## vacancy-compensated Mg-doped wurtzite GaN (Mg on 6.25% of cation sites, vacancies on 2.08% of N sites), fully relaxed, single Ga$_{45}$Mg$_3$N$_{47}$ SQS
r²SCAN+rVV10 results
remark: not checked against measurements
clamped static relative permittivity perpendicular to the c axis: 9.60
static dielectric constant along c at fixed strain: 10.79

## a 6-atom Au cluster on Mo(110), lowest flat-lying form
r²SCAN+rVV10 results
r$_{min}$(Au-Au) within the cluster: 2.87 Å
shortest bond length to surface Mo: 2.67 Å
Σq_Bader over the cluster atoms: -2.87 e
net spin magnetization of the cluster by Hirshfeld partitioning: 0.0 Bohr magnetons
cluster–support adhesion energy, E$_{adh}$ (gas-phase cluster fixed in the adsorbed geometry as reference, positive for binding): 15.80 eV

## A15 Mo$_3$Sn
LAK results
remark: not checked against measurements
ballistic conductance per unit area across the (001) plane: 0.773 ×10¹⁵ S/m²
ballistic conductance per unit area across the (110) plane: 0.756 ×10¹⁵ S/m²
ballistic conductance per unit area across the (111) plane: 0.759 ×10¹⁵ S/m²
orientation-averaged ballistic conductance per unit area: 0.763 ×10¹⁵ S/m²

## an isolated pair of neutral Si and Nb atoms, lowest electronic state found, relative to the separate atoms
scalar-relativistic MP2 results
remark: not checked against measurements
pair potential V(r) at r = 0.25 Å: 6475.9 eV
pair potential V(r) at r = 0.3 Å: 4223.1 eV
pair potential V(r) at r = 0.35 Å: 2913.9 eV
pair potential V(r) at r = 0.4 Å: 2100.8 eV
pair potential V(r) at r = 0.45 Å: 1534.7 eV
pair potential V(r) at r = 0.5 Å: 1118.2 eV